First-principles data

C12H8FN3 (P-1, #2)
functional: r2SCAN+rVV10
mean atoms-in-molecules (AIM) basin volume for C: 9.8 Å³
mean atoms-in-molecules (AIM) basin volume for H: 6.2 Å³
mean atoms-in-molecules (AIM) basin volume for N: 13.2 Å³
mean atoms-in-molecules (AIM) basin volume for F: 16.9 Å³

Zn2Au5Sr2 (P4/mmm, #123)
functional: r2SCAN
mean atoms-in-molecules (AIM) basin volume for Sr: 17.7 Å³
mean atoms-in-molecules (AIM) basin volume for Au: 25.4 Å³
mean atoms-in-molecules (AIM) basin volume for Zn: 16.0 Å³

ScMgGe (P-62m)
functional: r2SCAN
mean atoms-in-molecules (AIM) basin volume for Sc: 13.6 Å³
mean atoms-in-molecules (AIM) basin volume for Mg: 6.5 Å³
mean atoms-in-molecules (AIM) basin volume for Ge: 38.7 Å³

GaAu4 (Cmmm, #65)
functional: r2SCAN
mean atoms-in-molecules (AIM) basin volume for Au: 20.0 Å³
mean atoms-in-molecules (AIM) basin volume for Ga: 12.1 Å³

ZnVO5P (C2/c, #15)
functional: r2SCAN+U
mean atoms-in-molecules (AIM) basin volume for Zn: 10.8 Å³
mean atoms-in-molecules (AIM) basin volume for V: 8.0 Å³
mean atoms-in-molecules (AIM) basin volume for P: 2.9 Å³
mean atoms-in-molecules (AIM) basin volume for O: 14.0 Å³

Pt2Pd2Nb (C2/m, #12)
functional: r2SCAN
mean atoms-in-molecules (AIM) basin volume for Nb: 12.2 Å³
mean atoms-in-molecules (AIM) basin volume for Pd: 15.0 Å³
mean atoms-in-molecules (AIM) basin volume for Pt: 17.5 Å³

Fe2CsGeI8 (P1, #1)
functional: r2SCAN+U+rVV10
mean atoms-in-molecules (AIM) basin volume for Cs: 41.6 Å³
mean atoms-in-molecules (AIM) basin volume for Fe: 15.3 Å³
mean atoms-in-molecules (AIM) basin volume for Ge: 19.6 Å³
mean atoms-in-molecules (AIM) basin volume for I: 49.4 Å³

GaNiSr (P4/nmm, #129)
functional: r2SCAN
mean atoms-in-molecules (AIM) basin volume for Sr: 23.4 Å³
mean atoms-in-molecules (AIM) basin volume for Ni: 16.9 Å³
mean atoms-in-molecules (AIM) basin volume for Ga: 29.0 Å³

HfSr2Te4 (Pbam, #55)
functional: r2SCAN+rVV10
mean atoms-in-molecules (AIM) basin volume for Sr: 20.8 Å³
mean atoms-in-molecules (AIM) basin volume for Hf: 15.6 Å³
mean atoms-in-molecules (AIM) basin volume for Te: 46.0 Å³

Ga6CoLa2 (Fm-3m, #225)
functional: r2SCAN
mean atoms-in-molecules (AIM) basin volume for La: 21.6 Å³
mean atoms-in-molecules (AIM) basin volume for Co: 15.4 Å³
mean atoms-in-molecules (AIM) basin volume for Ga: 19.4 Å³

Pd9CaBa2 (R-3m, #166)
functional: r2SCAN
mean atoms-in-molecules (AIM) basin volume for Ba: 22.8 Å³
mean atoms-in-molecules (AIM) basin volume for Ca: 14.4 Å³
mean atoms-in-molecules (AIM) basin volume for Pd: 19.7 Å³

C6H6CdN4O4 (P-1, #2)
functional: r2SCAN+rVV10
mean atoms-in-molecules (AIM) basin volume for Cd: 14.5 Å³
mean atoms-in-molecules (AIM) basin volume for C: 9.3 Å³
mean atoms-in-molecules (AIM) basin volume for O: 16.6 Å³
mean atoms-in-molecules (AIM) basin volume for N: 13.2 Å³
mean atoms-in-molecules (AIM) basin volume for H: 4.6 Å³

C8H2CdCl2O4 (P2_1/c, #14)
functional: r2SCAN+rVV10
mean atoms-in-molecules (AIM) basin volume for Cd: 14.6 Å³
mean atoms-in-molecules (AIM) basin volume for H: 5.1 Å³
mean atoms-in-molecules (AIM) basin volume for C: 8.7 Å³
mean atoms-in-molecules (AIM) basin volume for O: 14.2 Å³
mean atoms-in-molecules (AIM) basin volume for Cl: 30.4 Å³

VO12S3 (P-1, #2)
functional: r2SCAN+rVV10
mean atoms-in-molecules (AIM) basin volume for V: 6.7 Å³
mean atoms-in-molecules (AIM) basin volume for S: 3.7 Å³
mean atoms-in-molecules (AIM) basin volume for O: 15.0 Å³

InSc2Tl3Se6 (C2/m, #12)
functional: r2SCAN+rVV10
mean atoms-in-molecules (AIM) basin volume for Tl: 29.3 Å³
mean atoms-in-molecules (AIM) basin volume for Sc: 11.0 Å³
mean atoms-in-molecules (AIM) basin volume for In: 16.7 Å³
mean atoms-in-molecules (AIM) basin volume for Se: 31.2 Å³

Ir3Rh13 (Amm2, #38)
functional: r2SCAN
mean atoms-in-molecules (AIM) basin volume for Rh: 13.6 Å³
mean atoms-in-molecules (AIM) basin volume for Ir: 14.9 Å³

Sr2YSbO6 (Fm-3m)
functional: r2SCAN
mean atoms-in-molecules (AIM) basin volume for Sr: 17.7 Å³
mean atoms-in-molecules (AIM) basin volume for Y: 11.4 Å³
mean atoms-in-molecules (AIM) basin volume for Sb: 8.4 Å³
mean atoms-in-molecules (AIM) basin volume for O: 14.7 Å³

Sn3GaZn4Sr2 (P-4m2, #115)
functional: r2SCAN
mean atoms-in-molecules (AIM) basin volume for Sr: 20.2 Å³
mean atoms-in-molecules (AIM) basin volume for Zn: 19.3 Å³
mean atoms-in-molecules (AIM) basin volume for Ga: 23.3 Å³
mean atoms-in-molecules (AIM) basin volume for Sn: 30.4 Å³

Cr5SrS8 (Cm, #8)
functional: r2SCAN
mean atoms-in-molecules (AIM) basin volume for Sr: 19.6 Å³
mean atoms-in-molecules (AIM) basin volume for Cr: 9.8 Å³
mean atoms-in-molecules (AIM) basin volume for S: 23.3 Å³

Pd2Ni2TiZrHfAs4 (Pm, #6)
functional: r2SCAN
mean atoms-in-molecules (AIM) basin volume for Hf: 13.8 Å³
mean atoms-in-molecules (AIM) basin volume for Zr: 13.5 Å³
mean atoms-in-molecules (AIM) basin volume for Ti: 10.6 Å³
mean atoms-in-molecules (AIM) basin volume for Ni: 12.7 Å³
mean atoms-in-molecules (AIM) basin volume for Pd: 18.2 Å³
mean atoms-in-molecules (AIM) basin volume for As: 20.8 Å³

BiNaCs (P-1, #2)
functional: r2SCAN+rVV10
mean atoms-in-molecules (AIM) basin volume for Cs: 46.3 Å³
mean atoms-in-molecules (AIM) basin volume for Na: 11.5 Å³
mean atoms-in-molecules (AIM) basin volume for Bi: 67.9 Å³

AlNiY2Si (Imm2, #44)
functional: r2SCAN
mean atoms-in-molecules (AIM) basin volume for Y: 16.3 Å³
mean atoms-in-molecules (AIM) basin volume for Ni: 22.1 Å³
mean atoms-in-molecules (AIM) basin volume for Al: 16.9 Å³
mean atoms-in-molecules (AIM) basin volume for Si: 26.9 Å³

ScZnRbF6 (Imma, #74)
functional: r2SCAN
mean atoms-in-molecules (AIM) basin volume for Rb: 30.3 Å³
mean atoms-in-molecules (AIM) basin volume for Zn: 8.4 Å³
mean atoms-in-molecules (AIM) basin volume for Sc: 8.1 Å³
mean atoms-in-molecules (AIM) basin volume for F: 16.0 Å³

Mg3Cs2GeAs4 (C222, #21)
functional: r2SCAN+rVV10
mean atoms-in-molecules (AIM) basin volume for Cs: 38.0 Å³
mean atoms-in-molecules (AIM) basin volume for Mg: 6.8 Å³
mean atoms-in-molecules (AIM) basin volume for Ge: 19.6 Å³
mean atoms-in-molecules (AIM) basin volume for As: 41.8 Å³